Calculated properties

* Bi2Cl8Hg3Se2 [C2/m]: r2SCAN (remark: without LO-TO splitting) highest zone-center phonon frequency 259 cm⁻¹